Computed values

We ran RPBE on rescaled rev-vdW-DF2 geometries on Mg in place of one Rh atom 2.3 Å below the Al/Rh-terminated RhAl(110) surface (remark: the same calculation in rev-vdW-DF2 missed its lab check on pure metals) and found that its E_sub (Mg replacing Rh, solid Mg and Rh as references) is 1.99 eV and its segregation energy ΔE_seg referenced to a like site 4.3 Å beneath the surface (negative values favour this site) is -0.68 eV. When one Ni atom filling a single Co vacancy 4.1 Å beneath the Al/Co-terminated (110) facet of CoAl is calculated with BEEF-vdW on rescaled rev-vdW-DF2 geometries (remark: the same calculation in rev-vdW-DF2 missed its lab check on pure metals), the substitution energy (Ni taken from ferromagnetic solid Ni, Co returned to ferromagnetic solid Co) is -0.03 eV. When one tantalum atom incorporated on the iridium sublattice of IrSi at 3.5 Å below the silicon-terminated (011) face (c > a > b cell setting) is calculated with BEEF-vdW on rescaled rev-vdW-DF2 geometries (remark: the same calculation in rev-vdW-DF2 missed its lab check on pure metals), the E_sub (Ta replacing Ir, solid Ta and Ir as references) is 0.82 eV. When a γ-TiAl(110) slab with one Zn-for-Al substitution in the top atomic layer of its Al-terminated surface (indices given with respect to the four-atom unit cell) is calculated with RPBE on rescaled rev-vdW-DF2 geometries (remark: the same calculation in rev-vdW-DF2 missed its lab check on pure metals), the E_sub (Zn replacing Al, solid Zn and Al as references) is 0.16 eV and the segregation energy ΔE_seg referenced to a like site 5.5 Å beneath the surface (negative values favour this site) is -0.28 eV. We ran r²SCAN+rVV10 on rescaled rev-vdW-DF2 geometries on substitutional N at the Si site 4.2 Å below the Si-terminated (011) surface of MnP-type RhSi (lattice parameters b < a < c, N moves off the lattice site on relaxation) (remark: the same calculation in rev-vdW-DF2 missed its lab check on pure metals) and found that its ΔE for host + NH3(g) → host with N in place of one Si + 3/2 H2(g) + Si(s) is 4.81 eV. When substitutional W at the Cu site 1.0 Å below the Al-terminated θ-CuAl2(001) surface is calculated with BEEF-vdW on rescaled rev-vdW-DF2 geometries (remark: the same calculation in rev-vdW-DF2 missed its lab check on pure metals), the E_sub (W replacing Cu, solid W and Cu as references) is 1.28 eV and the segregation energy ΔE_seg referenced to a like site 3.5 Å beneath the surface (negative values favour this site) is -0.51 eV. When one phosphorus atom incorporated on the zirconium sublattice of ZrSi2 at 4.6 Å below the silicon-terminated (021) face (axes c < a < b, P relaxes off the site) is calculated with RPBE on rescaled rev-vdW-DF2 geometries (remark: the same calculation in rev-vdW-DF2 missed its lab check on pure metals; metastable, as a structure with a displaced host atom lies lower), the ΔE for host + PH3(g) → host with P in place of one Zr + 3/2 H2(g) + Zr(s) is 4.12 eV. When substitutional Sb on one Si site 2.5 Å below the Si-terminated (112) surface of tetragonal MoSi2 is calculated with rev-vdW-DF2 (remark: this method missed its lab check on pure metals), the ΔE for host + SbH3(g) → host with Sb in place of one Si + 3/2 H2(g) + Si(s) is 0.55 eV and the segregation energy ΔE_seg referenced to a like site 4.4 Å beneath the surface (negative values favour this site) is 0.27 eV. When one Pd atom filling a single Ni vacancy 4.0 Å beneath the Ni/Si-terminated (111) facet of NiSi (c > a > b cell setting) is calculated with rev-vdW-DF2 (remark: this method missed its lab check on pure metals), the energy to replace one nickel atom with palladium, using solid palladium and ferromagnetic solid nickel as reservoirs is 0.23 eV. When Mg in place of one Co atom 0.1 Å below the Co/Si-terminated CoSi(100) surface (Mg relaxes off the site) is calculated with BEEF-vdW on rescaled rev-vdW-DF2 geometries (remark: the same calculation in rev-vdW-DF2 missed its lab check on pure metals; the clean slab may be magnetic), the energy to replace one cobalt atom with magnesium, using solid magnesium and ferromagnetic solid cobalt as reservoirs is 0.32 eV. When B in place of one Ti atom 1.8 Å below the Si-terminated C54-TiSi2(111) surface (axes a < b < c, B relaxes off the site) is calculated with rev-vdW-DF2 (remark: this method missed its lab check on pure metals; the clean surface is partly reconstructed; a host atom moved far off its site; metastable, as the impurity lies lower away from the site), the ΔE for host + BH3(g) → host with B in place of one Ti + 3/2 H2(g) + Ti(s) is 2.92 eV. We ran r²SCAN+rVV10 on rescaled rev-vdW-DF2 geometries on Hf-substituted Cu(110) (one host atom replaced in the top layer) (remark: the same calculation in rev-vdW-DF2 missed its lab check on pure metals) and found that its E_sub (Hf replacing Cu, solid Hf and Cu as references) is 0.45 eV and its segregation energy ΔE_seg referenced to a like site 3.7 Å beneath the surface (negative values favour this site) is -0.01 eV. When As in place of one Si atom in the top plane of the Si-terminated Mo3Si(110) surface is calculated with r²SCAN+rVV10 on rescaled rev-vdW-DF2 geometries (remark: the same calculation in rev-vdW-DF2 missed its lab check on pure metals), the ΔE for host + AsH3(g) → host with As in place of one Si + 3/2 H2(g) + Si(s) is -1.40 eV and the segregation energy ΔE_seg referenced to a like site 3.2 Å beneath the surface (negative values favour this site) is -1.87 eV. We ran RPBE on rescaled rev-vdW-DF2 geometries on W(100) with one W atom 3.1 Å below the surface replaced by C (structural relaxation displaces carbon from the site) (remark: the same calculation in rev-vdW-DF2 missed its lab check on pure metals) and found that its substitution energy of C for W (C referenced to gas-phase CH4 minus 2 H2, W to solid W) is 4.40 eV and its segregation energy ΔE_seg referenced to a like site 4.6 Å beneath the surface (negative values favour this site) is 0.01 eV. We ran rev-vdW-DF2 on Ga-substituted Al3Ti(110) (Al-terminated, one Al → Ga, site depth 4.0 Å) (remark: this method missed its lab check on pure metals) and found that its ΔE for host + GaH3(g) → host with Ga in place of one Al + 3/2 H2(g) + Al(s) is -1.55 eV. We ran rev-vdW-DF2 on Sb in place of one Pd atom 1.9 Å below the Pd(100) surface (remark: this method missed its lab check on pure metals) and found that its ΔE for host + SbH3(g) → host with Sb in place of one Pd + 3/2 H2(g) + Pd(s) is -3.54 eV and its segregation energy ΔE_seg referenced to a like site 3.9 Å beneath the surface (negative values favour this site) is -0.07 eV. When Si in place of one Ni atom in the top plane of the ferromagnetic Ni(111) surface is calculated with RPBE on rescaled rev-vdW-DF2 geometries (remark: the same calculation in rev-vdW-DF2 missed its lab check on pure metals), the energy to replace one nickel atom with silicon, using solid silicon and ferromagnetic solid nickel as reservoirs is -1.71 eV and the segregation energy ΔE_seg referenced to a like site 4.0 Å beneath the surface (negative values favour this site) is -0.25 eV. When As in place of one N atom 4.8 Å below the N-terminated ε-TaN(10-11) surface is calculated with RPBE on rescaled rev-vdW-DF2 geometries (remark: the same calculation in rev-vdW-DF2 missed its lab check on pure metals), the substitution energy (As taken from gaseous AsH3 minus 3/2 H2, N returned to gaseous NH3 minus 3/2 H2) is 4.38 eV. When one copper atom incorporated on the cobalt sublattice of CoSi2 at 3.8 Å below the silicon-terminated (111) face is calculated with BEEF-vdW on rescaled rev-vdW-DF2 geometries (remark: the same calculation in rev-vdW-DF2 missed its lab check on pure metals; the thin clean slab is slightly more stable with its upper planes slid), the energy to replace one cobalt atom with copper, using solid copper and ferromagnetic solid cobalt as reservoirs is 1.45 eV. When Mo-doped stepped Ru(10-15) (one substitutional dopant in the top plane) is calculated with r²SCAN+rVV10 on rescaled rev-vdW-DF2 geometries (remark: the same calculation in rev-vdW-DF2 missed its lab check on pure metals), the E_sub (Mo replacing Ru, solid Mo and Ru as references) is -0.24 eV and the segregation energy ΔE_seg referenced to a like site 3.9 Å beneath the surface (negative values favour this site) is 0.10 eV. We ran rev-vdW-DF2 on Pt in place of one Mo atom 5.2 Å below the Mo(111) surface (remark: this method missed its lab check on pure metals) and found that its E_sub (Pt replacing Mo, solid Pt and Mo as references) is 0.49 eV. When W-substituted Al3Ta(110) (Al-terminated, one Al → W, site depth 4.0 Å) is calculated with RPBE on rescaled rev-vdW-DF2 geometries (remark: the same calculation in rev-vdW-DF2 missed its lab check on pure metals), the E_sub (W replacing Al, solid W and Al as references) is 1.54 eV. When one hafnium atom incorporated on the platinum sublattice of PtSi at 1.0 Å below the silicon-terminated (011) face (c > a > b cell setting) is calculated with RPBE on rescaled rev-vdW-DF2 geometries (remark: the same calculation in rev-vdW-DF2 missed its lab check on pure metals), the E_sub (Hf replacing Pt, solid Hf and Pt as references) is 0.88 eV and the segregation energy ΔE_seg referenced to a like site 4.0 Å beneath the surface (negative values favour this site) is 0.11 eV. We ran BEEF-vdW on rescaled rev-vdW-DF2 geometries on one platinum atom incorporated on the nickel sublattice of NiSi2 at 0.7 Å below the silicon-terminated (111) face (remark: the same calculation in rev-vdW-DF2 missed its lab check on pure metals) and found that its energy to replace one nickel atom with platinum, using solid platinum and ferromagnetic solid nickel as reservoirs is -0.07 eV and its segregation energy ΔE_seg referenced to a like site 3.8 Å beneath the surface (negative values favour this site) is -0.13 eV. When Mo on W's site in amorphous W36Si14N50 (mean over sites) is calculated with RPBE on r²SCAN geometries (remark: not checked against measurements; a learned potential made the glass), the substitutional formation energy referenced to bulk Mo and bulk W is -0.33 eV. We ran rev-vdW-DF2 on one W atom filling a single Al vacancy 2.1 Å beneath the Al/Ru-terminated (110) facet of RuAl (remark: this method missed its lab check on pure metals) and found that its E_sub (W replacing Al, solid W and Al as references) is 0.28 eV and its segregation energy ΔE_seg referenced to a like site 4.2 Å beneath the surface (negative values favour this site) is -0.02 eV. We ran r²SCAN+rVV10 on rescaled rev-vdW-DF2 geometries on Rh(110) with one Rh atom 1.2 Å below the surface replaced by Ge (remark: the same calculation in rev-vdW-DF2 missed its lab check on pure metals) and found that its E_sub (Ge replacing Rh, solid Ge and Rh as references) is -1.34 eV and its segregation energy ΔE_seg referenced to a like site 5.2 Å beneath the surface (negative values favour this site) is -0.47 eV. When Ge in place of one Ni atom 1.4 Å below the Al-terminated NiAl(100) surface is calculated with rev-vdW-DF2 (remark: this method missed its lab check on pure metals; the clean slab may be magnetic; metastable, as the impurity lies over 1 eV lower away from the site), the energy to replace one nickel atom with germanium, using solid germanium and ferromagnetic solid nickel as reservoirs is 2.24 eV. We ran rev-vdW-DF2 on one phosphorus atom incorporated on the tantalum sublattice of TaSi2 at 0.8 Å below the silicon-terminated (10-12) face (structural relaxation displaces phosphorus from the site) (remark: this method missed its lab check on pure metals) and found that its ΔE for host + PH3(g) → host with P in place of one Ta + 3/2 H2(g) + Ta(s) is 1.44 eV. When Zn in place of one Nb atom 1.2 Å below the Si-terminated NbSi2(10-12) surface is calculated with RPBE on rescaled rev-vdW-DF2 geometries (remark: the same calculation in rev-vdW-DF2 missed its lab check on pure metals), the E_sub (Zn replacing Nb, solid Zn and Nb as references) is 1.80 eV and the segregation energy ΔE_seg referenced to a like site 4.1 Å beneath the surface (negative values favour this site) is -1.77 eV. We ran BEEF-vdW on rescaled rev-vdW-DF2 geometries on C in place of one Ru atom 2.2 Å below the Ru/Si-terminated CsCl-type RuSi(110) surface (C relaxes off the site) (remark: the same calculation in rev-vdW-DF2 missed its lab check on pure metals; metastable, as the impurity lies lower away from the site) and found that its substitution energy of C for Ru (C referenced to gas-phase CH4 minus 2 H2, Ru to solid Ru) is 5.08 eV and its segregation energy ΔE_seg referenced to a like site 4.2 Å beneath the surface (negative values favour this site) is -0.20 eV. We ran RPBE on rescaled rev-vdW-DF2 geometries on one N atom filling a single Ti vacancy 3.8 Å beneath the Si/Ti-terminated (0001) facet of Ti5Si3 (structural relaxation displaces nitrogen from the site) (remark: the same calculation in rev-vdW-DF2 missed its lab check on pure metals) and found that its ΔE for host + NH3(g) → host with N in place of one Ti + 3/2 H2(g) + Ti(s) is 3.75 eV.